DFT results

formula  case  theory  remark  result
reaction Rh(EtCp)(cod)* → Rh(EtCp)* + cod* on Rh(111) precovered with 5.7 NH per nm²  1.57 nm² cell, cod: 1,5-cyclooctadiene  RPBE//rev-vdW-DF2  the barrier may be too high, as the path starts above the reactants' lowest state; DFT didn't follow the whole path; the reactant is unbound in this method, so this means little  activation barrier relative to the adsorbed reactant 3.14 eV
reaction CN* → C* + N* on Ir(211) precovered with 3.7 CHC per nm²  simulation cell of 1.09 nm² in the surface plane  optB88-vdW//rev-vdW-DF2  the same calculation in rev-vdW-DF2 missed its lab check on clean surfaces' barriers; the barrier may be far too high, as the path may not begin at the reactant's lowest pose; the layer rearranges into a higher form than its reference, and a lower one may exist; the search may have missed a lower arrangement of the layer  activation barrier relative to the adsorbed reactant 2.13 eV; reverse Ea relative to isolated adsorbed products 1.42 eV; change in transition-state energy from the clean surface, with both energies relative to the gas 1.31 eV
Ru(acac)2(CO)2* → Ru(acac)2(CO)* + CO* step on ruthenium (0001) bearing 7.5 adsorbed O atoms per nm²  1.59 nm² cell, acac: acetylacetonate  r2SCAN+rVV10//rev-vdW-DF2  the same calculation in rev-vdW-DF2 missed its lab check on clean surfaces' barriers  activation barrier relative to the adsorbed reactant 0.43 eV; change in transition-state energy from the clean surface, with both energies relative to the gas 1.21 eV
CHNH(a) → CH(a) + NH(a), RuAl(110), Al/Ru termination  -  RPBE//rev-vdW-DF2  -  activation barrier relative to the adsorbed reactant 0.88 eV
the reaction HCOOH* → HCO* + OH* on Mo(110) precovered with 2.3 acac per nm²  1.75 nm² cell, acac: acetylacetonate  optB88-vdW//rev-vdW-DF2  the same calculation in rev-vdW-DF2 missed its lab check on clean surfaces' barriers; the layer has a lower arrangement that the search missed  activation barrier relative to the adsorbed reactant 0.60 eV
reaction Al(CH3)2Cl* → Al(CH3)Cl* + CH3* on Al/Ni-terminated NiAl(110) precovered with 2.4 dmap per nm²  1.64 nm² cell, dmap: 1-dimethylamino-2-propoxide  RPBE//rev-vdW-DF2  the layer has a lower arrangement that the search missed; the barrier may be too high, as the path starts above the reactants' lowest state; the layer rearranges into a higher form than its reference, and a lower one may exist  activation barrier relative to the adsorbed reactant 0.62 eV
Al(C2H5)3* → Al(C2H5)2* + C2H5* on the Al/Co-terminated CoAl(110) surface with 14.3 preadsorbed Al atoms/nm²  simulation cell of 0.91 nm² in the surface plane  rev-vdW-DF2  this method missed its lab check on clean surfaces' barriers; an adsorbed state may be short-lived; it may split as it lands; the saddle has no imaginary mode on a rigid slab  activation barrier relative to the adsorbed reactant 0.01 eV
the reaction Co(iPr-dad)2* → Co(CH3CH(CH3)NCHCNCH(CH3)CH3)(iPr-dad)* + H* on Si-terminated CoSi2(111) precovered with 6.1 H per nm²  1.49 nm² cell, iPr-dad: 1,4-diisopropyl-1,4-diazabutadiene  RPBE//rev-vdW-DF2  the reactant is unbound in this method, so this means little  activation barrier relative to the adsorbed reactant 1.28 eV